DFT results

formula & case & theory & remark & C_Q(⁶⁷Zn) [MHz] \\
\hline
InGaZnO4 in the amorphous phase & Zn atom (bonded to 5 O at 1.93 to 2.25 Å), defect-free, quenched sample 1 & HSE06 on r2SCAN geometries & such values missed their lab check; a learned potential made the glass & -20.8 \\